compound & space group & case & method & remark & vacuum work function [eV] \\
\hline
W$_{3}$Se$_{5}$S & - & $\mathrm{Sb_{Se}}$ defect (site 2 of 3) in a sheet, sublattice concentration 1/20 & BLYP & doubtful & 4.7 \\
AcH$_{2}$ & Fm-3m, cubic & (111) slab, 16.9 Å thick layer & LDA+SOC & - & 2.6 \\